DFT results

Q: What does WC give for the AlCaPt(100) surface (space group #62) (7.1 Å slab) (remark: doubtful: it includes the strain energy of another functional's geometry)?
A: The surface energy per unit area is 1.46 J m-2.

Task: estimate the r2SCAN+SOC result for HfRh4SiZn2 (space group #123).
Answer: density of states within about 0.4 eV of the Fermi energy 0.233 states/eV per atom

Task: estimate the r²SCAN result for the Ga2NTa3(001) surface (space group #213) (3.5 Å slab).
Answer: workfunction 3.97 eV

Q: What does HSE give for the (100) surface of Ir3Co (space group Imm2) (8.1 Å film) (remark: doubtful: it includes the strain energy of another functional's geometry)?
A: The surface energy per unit area is 3.01 J m-2.

Q: What does rev-vdW-DF2 give for a platinum substitutional on indium in B2 InPd (1 out of 16) (remark: doubtful: it includes the strain energy of another functional's geometry)?
A: The energy of substitution is 0.43 eV.

Q: What does PET-OMat-S (machine-learned potential) give for CoNiSi2V2 (space group #166) (remark: doubtful: it relaxed to a cell whose proportions differ from the given one's by over 8%)?
A: The shear modulus (VRH average) is 52.52 GPa, the E_VRH is 142.3 GPa, the elastic tensor component C11 is 217.3 GPa, the elastic tensor component C12 is 142.4 GPa, the elastic tensor component C13 is 130.2 GPa and the elastic tensor component C33 is 229.1 GPa.

Q: What does r²SCAN give for the AgCa4Pd(101) surface (space group #124) (9.5 Å slab)?
A: The surface energy per unit area is 0.58 J m-2.

Task: estimate the r²SCAN result for the Ag2Al2Sr(110) surface (space group #129) (4.4 Å slab).
Answer: mean distance to the closest neighbouring atom 2.704 Å, height difference between the highest and lowest nuclei in the film 2.780 Å and smallest interatomic separation 2.546 Å

Q: What does r²SCAN give for the InIrO4(110) surface (space group #109) (4.6 Å slab)?
A: The CBM depth below vacuum is 6.31 eV.

Task: estimate the r2SCAN+rVV10 result for the Pb2SSe(101) surface (space group #141) (10.7 Å slab).
Answer: CBM depth below vacuum 3.36 eV

Q: What does r²SCAN give for Co6Cu (space group #12)?
A: The frequency of the lowest Γ-point optical mode (negative values denote imaginary frequencies) is 128.9 cm^-1.

Q: What does LDA give for an atomically thin sheet of CdCl2SSn (space group #63) (layer count 1)?
A: The CBM depth below vacuum is 3.49 eV.

Q: What does r²SCAN give for InNi4Pd2Sn (space group #38)?
A: The E_f is -0.19 eV per atom.

Task: estimate the GGA-PBEsol result for the beta-CN2Sr(10-10) surface (space group #166) (4.6 Å slab).
Answer: ionization potential (IP) 4.27 eV

Task: estimate the r2SCAN+D3(BJ) result for an antimony substitutional on tantalum (next to 3 S and 3 Se) in Mo2S5Se3Ta2 (space group #156) (1 out of 6).
Answer: density of states within about 0.4 eV of the Fermi energy 0.315 states/eV per atom

Q: What does rev-vdW-DF2 give for a neutral Y-on-Pd antisite (site 3 of 4) in YTi2Pd9 (space group P4/mmm) (24-atom cell)?
A: The density of states within about 0.4 eV of the Fermi energy is 0.466 states/eV per atom.